crystal	space group	functional	result
LiTl₂TaS₄	C2	r2SCAN+rVV10	EFG V_zz (Li) 0.162 ×10²¹ V/m²; η of the EFG at Li 0.80; Li quadrupolar coupling magnitude 0.157 MHz; highest zero-field quadrupole resonance frequency of the Li nuclei 0.087 MHz; EFG V_zz (Ta) -10.1 ×10²¹ V/m²; η of the EFG at Ta 0.62
Mg₆CdZnO₈	P4/mmm	r2SCAN meta-GGA	EFG V_zz (Cd) 8.13 ×10²¹ V/m²; η of the EFG at Cd 0.00; EFG V_zz (Zn) -5.00 ×10²¹ V/m²; η of the EFG at Zn 0.00; Zn quadrupolar coupling magnitude 14.8 MHz; highest zero-field quadrupole resonance frequency of the Zn nuclei 4.43 MHz
Y₂Hf₂O₅Se₂	I4/mmm	r2SCAN meta-GGA	EFG V_zz (Y) 3.06 ×10²¹ V/m²; η of the EFG at Y 0.00; EFG V_zz (Hf) 13.1 ×10²¹ V/m²; η of the EFG at Hf 0.00; Hf quadrupolar coupling magnitude 1064 MHz; highest zero-field quadrupole resonance frequency of the Hf nuclei 228 MHz
AgCr(PO₄)₂	P1̄	r2SCAN+U	EFG V_zz (Ag) 4.01 ×10²¹ V/m²; η of the EFG at Ag 0.77; EFG V_zz (Cr) 5.41 ×10²¹ V/m²; η of the EFG at Cr 0.75; Cr quadrupolar coupling magnitude 19.6 MHz; highest zero-field quadrupole resonance frequency of the Cr nuclei 10.7 MHz
CsAgMnTe₃	P2₁/m	r2SCAN+rVV10	EFG V_zz (Mn) -1.16 ×10²¹ V/m²; η of the EFG at Mn 0.58; Mn quadrupolar coupling magnitude 9.28 MHz; highest zero-field quadrupole resonance frequency of the Mn nuclei 2.63 MHz
SiSeS	P2₁/c	r2SCAN+rVV10	EFG V_zz (Si) 0.59 ×10²¹ V/m²; η of the EFG at Si 0.80; EFG V_zz (Se) -33.9 ×10²¹ V/m²; η of the EFG at Se 0.54; EFG V_zz (S) -12.9 ×10²¹ V/m²; η of the EFG at S 0.65
YZrGa	P4/nmm	r2SCAN meta-GGA	EFG V_zz (Y) -2.32 ×10²¹ V/m²; η of the EFG at Y 0.00; EFG V_zz (Zr) -6.78 ×10²¹ V/m²; η of the EFG at Zr 0.00; Zr quadrupolar coupling magnitude 28.9 MHz; highest zero-field quadrupole resonance frequency of the Zr nuclei 8.66 MHz
CoPt₂Zn	P4/mmm	r2SCAN meta-GGA	EFG V_zz (Co) -6.22 ×10²¹ V/m²; η of the EFG at Co 0.00; Co quadrupolar coupling magnitude 63.1 MHz; highest zero-field quadrupole resonance frequency of the Co nuclei 13.5 MHz; EFG V_zz (Zn) -2.18 ×10²¹ V/m²; η of the EFG at Zn 0.00